Simulation summary

| formula | symmetry | functional | volume-normalized absorption cross section of a small nanosphere in water (400–700 nm) [μm²/μm³] | volume-normalized absorption cross section of a small nanosphere in water (700–1350 nm) [μm²/μm³] |
|---|---|---|---|---|
| CuCoTe4 | C2/m | r²SCAN | 16 | 3.8 |
| ordered Sc3.5In1.5N | Cmmm, #65 | r²SCAN | 14 | 4.2 |
| YAgZn | P63/mmc, #194 | r²SCAN | 37 | 4.4 |
| KH2C10O8S4 | P-1, #2 | r²SCAN | 5.4 | 0.62 |
| CaCoSi2 | Cmcm, #63 | r²SCAN | 18 | 6.7 |
| TiAuB | Cmcm, #63 | r²SCAN | 14 | 5.6 |
| B20 rhodium monogermanide | P213, #198 | r²SCAN | 10 | 5.0 |
| Nb2CSe | P63/mmc, #194 | r²SCAN | 19 | 4.2 |
| La3CO2 | Immm | r²SCAN | 20 | 20 |
| HgO | I4/mmm | r²SCAN | 11 | 2.4 |
| CeCuGe | P63/mmc, #194 | r²SCAN | 16 | 4.5 |
| La2YPt2AgIn3 | Amm2, #38 | r²SCAN | 17 | 4.5 |
| Pd8BBi2 | C2/m, #12 | r²SCAN | 19 | 4.9 |
| Sc3Ni4Sn2 | P-3m1, #164 | r²SCAN | 13 | 5.5 |
| niobium diarsenide | C2/m, #12 | r²SCAN | 6.8 | 2.7 |
| PtAuZn | Amm2, #38 | r²SCAN | 18 | 4.3 |